{"compound": "rhombohedral beryllium sulfide (BeS)", "space_group": "No. 160", "system": "V_{Be}, site 3a at 0 0 0.68, in the growth that favours it most", "method": "r²SCAN with HSE06 band edges", "remark": "further charges may be stable", "ΔEf(q = -1) with the Fermi energy at the VBM [eV]": 3.60, "ΔEf(q = -2) with the Fermi energy at the VBM [eV]": 5.45}